With optB88-vdW//rev-vdW-DF2, we obtain for the reaction CHF2* → CF2* + H* on Ir(211) (remark: not checked against measurements) a reaction energy for separately adsorbed reactants and products of -0.69 eV.